## MoHfCN [No. 119]
SevenNet-0 (machine-learned potential) results
shear modulus (VRH average): 89.88 GPa
VRH Young's modulus: 241.7 GPa
elastic stiffness constant C11: 481.0 GPa
elastic stiffness constant C12: 186.5 GPa
elastic stiffness constant C13: 129.5 GPa
elastic stiffness constant C33: 484.4 GPa

## RuCoSi2 [No. 123], at 12 GPa
MACE-MPA-0 (machine-learned potential) results
average volume per atom: 11 A^3/atom

## Zn10SSe8Te [No. 8], -3% biaxial strain in the (001) plane, other dimensions held
PBE+D3(BJ) results
electron effective mass: 0.12 mₑ

## PbTiN2 [No. 166], at 4 GPa
DFT-PBE results
ΔV/V: -2.415 %